| compound | symmetry | case | theory | remark | result |
|---|---|---|---|---|---|
| PtSeS | P3m1 | neutral S-on-Se antisite (site 2 of 3), 36-atom cell | vdW-DF-cx | - | electronic density of states near the Fermi level (within about 0.4 eV) 0.126 states/eV per atom |
| PtPdGeSi | P2_1/m, no. 11 | Ge-site Ga, 1 of 8 replaced | PBE | - | electronic density of states near the Fermi level (within about 0.4 eV) 0.261 states/eV per atom |
| rock salt NiO | - | - | vdW-DF2 | doubtful | electronic density of states near the Fermi level (within about 0.4 eV) 0.975 states/eV per atom |
| LiTi2O4 | I4_1/amd, no. 141 | neutral O self-interstitial, 28-site supercell | PBEsol | - | electronic density of states near the Fermi level (within about 0.4 eV) 0.227 states/eV per atom |
| TaTiCN | P4/mmm, no. 123 | neutral C on the N site, 32-site supercell | PBEsol | - | electronic density of states near the Fermi level (within about 0.4 eV) 0.343 states/eV per atom |
| CoNiGeSi | Pmn2_1, no. 31 | Co-site Ga, Ga doping level: 25% | r²SCAN+rVV10 | - | electronic density of states near the Fermi level (within about 0.4 eV) 0.332 states/eV per atom |
| ordered Si0.125Ge0.875 | R3, no. 146 | - | r2SCAN | - | electronic density of states near the Fermi level (within about 0.4 eV) 0.134 states/eV per atom; enthalpy of mixing ΔH_mix with respect to pure Ia-3 silicon and Ia-3 germanium 7.259 meV per atom |
| In2SbBi | P4mm, no. 99 | neutral F at an interstitial site, 32-site supercell | vdW-DF-C09 | - | electronic density of states near the Fermi level (within about 0.4 eV) 0.304 states/eV per atom |
| ordered Ge0.2Sn0.8 | C2/m, no. 12 | Sn-site Al (site 3 of 4), 1 of 24 replaced | r2SCAN | - | electronic density of states near the Fermi level (within about 0.4 eV) 0.124 states/eV per atom |
| ordered Hf0.5Ti0.5H2 | R-3m, no. 166 | Hf-site Zr, Zr doping level: 25% | WC | - | electronic density of states near the Fermi level (within about 0.4 eV) 0.396 states/eV per atom |
| B1 ZrN | - | Zr-site Hf, 1 of 16 replaced | vdW-DF-C09 | - | electronic density of states near the Fermi level (within about 0.4 eV) 0.314 states/eV per atom |
| MgTi2O4 | I4_1/amd, no. 141 | neutral Mg-site vacancy, 28-site supercell | r2SCAN | - | electronic density of states near the Fermi level (within about 0.4 eV) 0.491 states/eV per atom |
| MgAg2 | C2/m, no. 12 | neutral Ag-site vacancy (site 2 of 3), 36-site supercell | PBE | - | electronic density of states near the Fermi level (within about 0.4 eV) 0.319 states/eV per atom |
| PdNiGe2 | Pmn2_1, no. 31 | - | PBE | - | electronic density of states near the Fermi level (within about 0.4 eV) 0.319 states/eV per atom |
| Ti2TaNbRu4 | R-3m | neutral Ti-on-Nb antisite, 32-atom cell | PBEsol | - | electronic density of states near the Fermi level (within about 0.4 eV) 1.014 states/eV per atom |
| VFe2Sn | Fm-3m, no. 225 | Sn-site Sb, Sb doping level: 25% | RPBE | not the ground state; doubtful | electronic density of states near the Fermi level (within about 0.4 eV) 0.995 states/eV per atom; DOS spin polarization near EF 14.61 %; total magnetization of the cell 6.279 μ_B; maximum local spin moment 1.217 μ_B |
| AgCu | P4/nmm, no. 129 | Cu-site Cd, Cd doping level: 25% | PBEsol | - | electronic density of states near the Fermi level (within about 0.4 eV) 0.277 states/eV per atom |
| CsBi2 | Fd-3m, no. 227 | Bi-site Sb, Sb doping level: 25% | PBE | doubtful | electronic density of states near the Fermi level (within about 0.4 eV) 0.589 states/eV per atom |
| ZrTa2HfN2 | P4mm, no. 99 | - | PBE | - | electronic density of states near the Fermi level (within about 0.4 eV) 0.535 states/eV per atom |
| BiNb2SbS4 | P-3m1 | - | PBE | doubtful | electronic density of states near the Fermi level (within about 0.4 eV) 0.275 states/eV per atom |
| ordered TiSi0.875Ge0.125 | P2/m, no. 10 | neutral Si-site vacancy (site 2 of 5), 32-site supercell | LDA | - | electronic density of states near the Fermi level (within about 0.4 eV) 0.682 states/eV per atom |
| AgAl3 | P4/mmm, no. 123 | neutral C at an interstitial site, 32-atom supercell at -1% (001) epitaxial strain | PBE+D3(BJ) | - | electronic density of states near the Fermi level (within about 0.4 eV) 0.306 states/eV per atom |
| TaTi3Si4 | Pmmm, no. 47 | - | PBE | - | electronic density of states near the Fermi level (within about 0.4 eV) 0.606 states/eV per atom |
| Zr3WO8 | P-4m2, no. 115 | - | PBEsol | - | electronic density of states near the Fermi level (within about 0.4 eV) 0.298 states/eV per atom |
| C15 CaPt2 | - | Pt-site Cu, 1 of 16 replaced | AM05 | - | electronic density of states near the Fermi level (within about 0.4 eV) 0.578 states/eV per atom |
| Mg6SnAs | Amm2 | - | LAK | - | electronic density of states near the Fermi level (within about 0.4 eV) 0.326 states/eV per atom |
| Ta6In5 | P6_3/mmc, no. 194 | In-site Pb (next to 9 Ta), 1 of 20 replaced | PBE | - | electronic density of states near the Fermi level (within about 0.4 eV) 0.494 states/eV per atom |
| Sn2Cu5Te7 | C2 | - | PBE | - | electronic density of states near the Fermi level (within about 0.4 eV) 0.269 states/eV per atom |
| Heusler MnNi2Sb | Fm-3m | Ge substituting for Sb, 1 in 8 | PBEsol | - | electronic density of states near the Fermi level (within about 0.4 eV) 0.586 states/eV per atom; DOS spin polarization near EF -10.87 %; total magnetization of the cell 30.79 μ_B; maximum local spin moment 3.457 μ_B |
| Na2Pb7 | P-3m1, no. 164 | - | PBEsol | - | electronic density of states near the Fermi level (within about 0.4 eV) 0.528 states/eV per atom |
| Hf2ZrNbN4 | Cmmm | F substituting for N (next to 4 Hf, 1 Nb and 1 Zr), 1 in 16 | PBEsol | - | electronic density of states near the Fermi level (within about 0.4 eV) 0.349 states/eV per atom |
| AlAg3 | Pm-3m, no. 221 | - | optB88-vdW | - | electronic density of states near the Fermi level (within about 0.4 eV) 0.303 states/eV per atom; isotropic shear modulus μ (Hill approximation) 25.18 GPa; modulus of elasticity (Hill average) 69.14 GPa; Poisson's ratio (Voigt–Reuss–Hill average) 0.373; longitudinal wave speed cL in a polycrystal 3.855 km/s; isotropic aggregate VS 1.736 km/s |